Formula; Space group; Case; Functional; Remark; Result; measured
Al4As3F3; Cm, no. 8; (010) face, t_film = 5.9 Å; DFT (PBE); -; calculated band gap 1.15 eV; -
NaPSn; Cmc2_1, no. 36; substitutional S impurity at the P site, +1% biaxial strain in the (10-10) plane (indexed on the ordered cell), 1 in 8; SCAN; doubtful: the moment doesn't fit the electron count, so bands are partly filled on this k-mesh; "total spin magnetic moment of the cell 0.555 μB; maximum site-projected spin moment 0.067 μB"; -
Ga5P4As; Cm; neutral As-on-P antisite (site 3 of 4), 30-atom cell; DFT (PBEsol); -; "average outward movement of the atoms coordinating the defect site 0.064 Å; maximum change in position of a host atom 0.067 Å"; -
Al2GaN4Y; P-42m, no. 111; neutral Y vacancy, 32-atom host supercell; MS2; -; "total spin magnetic moment of the cell 3 μB; maximum site-projected spin moment 0.246 μB"; -
ClCrO; Pmmn, no. 59; -; rVV10; -; cell volume per atom 16.0 Å³ per atom; -
Co2NiCu; I4/mmm; (100) surface, 5.1 Å film; DFT (PBE); -; work function 4.70 eV; -
alpha-quartz SiO2; P3121; -; PW91; doubtful: it includes the strain energy of another functional's geometry; E_f -2.74 eV/atom; formation enthalpy -911.5 kJ/mol (low-temperature quartz, 298 K)
NiPdSi2; Pmn2_1, no. 31; (010) face, t_film = 10.7 Å; DFT (PBE); doubtful: it includes the strain energy of another functional's geometry; surface energy per unit area 1.58 J m-2; -